Simulation summary

| Formula | Case | Functional | Remark | Result |
|---|---|---|---|---|
| hydrogen interstitial (H_i) in amorphous In-Sn oxide with In:Sn = 5:1 | 155-atom sample no. 4 | HISS | a learned potential made the glass; the activation energy is too high, to judge by measurements on In-Ga-Zn oxides | E_m (long-range, from the deepest site), q = +1 1.67 eV |
| amorphous indium gallium zinc oxide (In:Ga:Zn = 1:4:1 in atomic ratio) with interstitial hydrogen | 174-atom sample no. 8 | HISS | a learned potential made the glass; the activation energy is too high, to judge by measurements | E_m (long-range, from the deepest site), q = +1 1.58 eV |
| interstitial H in amorphous In-Sn-Zn oxide (In:Sn:Zn = 1:1:1) | 150-atom sample no. 2 | HISS | a learned potential made the glass; the activation energy is too high, to judge by measurements on In-Ga-Zn oxides | E_m (long-range, from the deepest site), q = +1 1.87 eV |
| hydrogen interstitial (H_i) in amorphous In-Hf oxide with In:Hf = 5:1 | 155-atom sample no. 3 | DD-PBE0 | a learned potential made the glass; the activation energy is too high, to judge by measurements on In-Ga-Zn oxides | E_m (long-range, from the deepest site), q = +1 1.26 eV |
| V_O defect in amorphous In-Zn oxide, In/Zn = 1/3 | 153-atom sample no. 5 | HISS | a learned potential made the glass; not checked against measurements | E_m (long-range, from the deepest site), q = +2 1.58 eV |
| V_O defect in amorphous In-Ga oxide, In/Ga = 1/2 | 180-atom sample no. 4 | DD-PBE0 | a learned potential made the glass; not checked against measurements; corrected for the glass's own relaxation | E_m (long-range, from the deepest site), q = +2 1.64 eV |
| hydrogen interstitial (H_i) in amorphous Ga-Zn oxide with Ga:Zn = 2:1 | 168-atom sample no. 7 | DD-PBE0 | a learned potential made the glass; the activation energy is too high, to judge by measurements | E_m (long-range, from the deepest site), q = +1 1.12 eV |